Computed values

Heusler UNi2In | DFT-HSE06 | calculated band gap 0.00 eV; vs observed: band gap = 0 eV (MnCu2Al type, a metal, no gap)
InGaB2As3Sb (P1) | DFT-PBEsol | density of states within about 0.4 eV of the Fermi level 0.172 states/eV per atom | energy of mixing from In2B2As3Sb and Ga2B2As3Sb in the Cm structure 14.69 meV/atom